Simulation summary

DFT-r2SCAN predicts that CaIn5O8 (F-43m) has a phonon-limited resistivity at 300 K along the best direction in r2SCAN, with any correction for spin-orbit coupling of 162.44 μΩ cm. DFT-r2SCAN gives Sc2MgSi2 (P4/mbm) a phonon-limited resistivity at 300 K along the best direction in r2SCAN, with any correction for spin-orbit coupling of 21.60 μΩ cm. DFT-r2SCAN gives LiBa4Ag3 (Pmm2) a phonon-limited resistivity at 300 K along the best direction in r2SCAN, with any correction for spin-orbit coupling of 38.29 μΩ cm. DFT-r2SCAN gives Ti4N5 (I4/m) a phonon-limited resistivity at 300 K along the best direction in r2SCAN, with any correction for spin-orbit coupling of 63.69 μΩ cm. DFT-r2SCAN predicts that CaNiIn2 (Cmcm) has a phonon-limited resistivity at 300 K along the best direction in r2SCAN, with any correction for spin-orbit coupling of 10.44 μΩ cm. DFT-r2SCAN gives SrNiAl4 (Pmma) a phonon-limited resistivity at 300 K along the best direction in r2SCAN, with any correction for spin-orbit coupling of 22.71 μΩ cm. DFT-r2SCAN gives Al5Si (Cmmm) a phonon-limited resistivity at 300 K along the best direction in r2SCAN, with any correction for spin-orbit coupling of 4.73 μΩ cm. DFT-r2SCAN gives Sc2TiN3 (I4/mmm) a phonon-limited resistivity at 300 K along the best direction in r2SCAN, with any correction for spin-orbit coupling of 14.79 μΩ cm. DFT-r2SCAN predicts that Sr2Cu5Al5 (Cmmm) (spin-orbit: if heavy) has a phonon-limited resistivity at 300 K along the best direction in r2SCAN, with any correction for spin-orbit coupling of 14.07 μΩ cm, a ratio of the highest to the lowest resistivity by direction in r2SCAN, with any correction for spin-orbit coupling of 1.49, a phonon-limited resistivity at 77 K by Ziman's formula in r2SCAN, with any correction for spin-orbit coupling of 2.46 μΩ cm, a rise of the phonon-limited resistivity with temperature at 300 K in r2SCAN, with any correction for spin-orbit coupling of 0.372 % per K, a Drude lifetime of the electrons at 300 K of 11.72 fs and a plasma energy in r2SCAN of 4.94 eV. DFT-r2SCAN predicts that Pd2B (Pnnm) has a phonon-limited resistivity at 300 K along the best direction in r2SCAN, with any correction for spin-orbit coupling of 7.78 μΩ cm.